Calculated properties

r2SCAN on r2SCAN+rVV10 geometries run on monoclinic ZrO2(-111) hydroxylated to 4.5 bridged OH groups/nm², O atom (bonded to C, and to Zr of the surface; accepting an H bond from O) of intact adsorbed hexafluoroacetylacetone (enol), 0.75 nm⁻² coverage (remark: at best metastable, as a reacted form is lower; a bond of the surface opens) finished: Bader charge on O in the ground state = -1.26 e, q_Bader(O) with the core hole (hole charge included) = -0.74 e, increase in the adsorbate's Bader electron population with the core hole (an overestimate of the charge transfer) = 0.27
DFT-r2SCAN run on quartz (SiO2) [P3221], vanadium substitutional on Si, charge state +1 finished: average Bader charge of 4 O atoms 1.7 Å from the defect center = -1.19 e, average Bader charge of 4 Si atoms 3.2 Å from the defect center = 3.23 e, average Bader charge of 2 O atoms 3.5 Å from the defect center = -1.61 e, average Bader charge of 4 O atoms 3.6 Å from the defect center = -1.62 e, Bader charge of one O atom 4.0 Å from the defect center = -1.61 e
r2SCAN on r2SCAN+rVV10 geometries run on hydroxylated α-Al2O3(0001) (15.3 bridging OH/nm²), surface O atom (bonded to 2 Al, and to Hf of the adsorbate; accepting an H bond from O; level with the adsorbate-free surface's top heavy atom) beside the adsorbed product of the step O-H* + HfBr4 → O-HfBr3* + HBr, 0.73 nm⁻² coverage (remark: the product may have lower forms) finished: Bader charge on O in the ground state = -1.45 e, q_Bader(O) with the core hole (hole charge included) = -0.86 e
r2SCAN on r2SCAN+rVV10 geometries run on hydroxylated (-111) surface of monoclinic HfO2 with 2.3 terminal and 2.3 bridging OH groups per nm², surface O atom (bonded to H and Hf, and to Hf of the adsorbate; 0.1 Å above the adsorbate-free surface's top heavy atom) beside the adsorbed product of the step O-H* + HfBr4 → O-HfBr3* + HBr, 0.76 nm⁻² coverage (remark: the product may have lower forms) finished: Bader charge on O in the ground state = -1.36 e, q_Bader(O) with the core hole (hole charge included) = -0.86 e
r2SCAN on r2SCAN+rVV10 geometries run on F-terminated bixbyite In2O3(111) (10.1 F nm⁻²), surface O atom (bonded to 3 In; 1.4 Å below the surface's top heavy atom; one of 3 alike) (remark: one of several forms of this termination) finished: Bader charge on O in the ground state = -1.21 e, q_Bader(O) with the core hole (hole charge included) = -0.76 e, range (max − min) of O 1s shifts over like atoms in the initial-state approximation = 0.53 eV
r2SCAN on r2SCAN+rVV10 geometries run on a-InGaZnO4 functionalized with OH at 6.9 groups/nm², surface O atom (bonded to 3 Ga; 2.6 Å below the adsorbate-free surface's top heavy atom) beside intact adsorbed AlMe2Cl, 0.86 nm⁻² coverage (remark: one small patch, and a learned potential made the glass; the surface is metastable, as it has a lower form; a bond of the surface opens) finished: Bader charge on O in the ground state = -1.30 e, q_Bader(O) with the core hole (hole charge included) = -0.79 e